Pa2GeO6 (#8) / r²SCAN / bulk modulus: 136 GPa
Be4CdTe5(100) slab (#36) / r2SCAN+rVV10 / surface energy: 0.44 J/m²
Zn2Sn3Ta2O13 (P-1), (01-1) surface / r²SCAN / surface energy: 1.30 J/m²
K5NaLiAl3Ge2O12 (P1) / r²SCAN / shear modulus: 32 GPa / Young's modulus: 83 GPa